Computed values

Formula & Space group & Method & Formation energy [eV per atom] \\
\hline
Bi₆O₄Sr₁₃ & P4/mmm & DFT (r2SCAN) & -1.79 \\
AgBiO₃ (silver bismuthate) & Im3̄ & DFT (r2SCAN) & -0.69 \\